DFT results

C-site In (InC) in 4H-SiC (4H polytype, hexagonal (h) C site, charge +2, 3 unpaired electrons) was studied in DFT-HSE06 (remark: its small supercell probably lowers the symmetry; from a small supercell, whose images affect the defect strongly), where its indium–silicon distance for the 3 closest silicon neighbors equals 2.34 Å, its harmonic indium–silicon stretch constant for the 3 closest silicon atoms equals 13.3 eV/Å², its separation between indium and its 4th closest neighboring silicon atom equals 2.34 Å and its k_stretch(In–Si) for the 4th nearest Si equals 12.8 eV/Å².